Simulation summary

Q: What does DFT (r2SCAN) give for C16 FeZr2?
A: The G is 19 GPa and the elastic modulus is 54 GPa.

Task: estimate the DFT (r2SCAN) result for double perovskite TaScBa2O6 in Fm-3m.
Answer: G 103 GPa and elastic modulus 255 GPa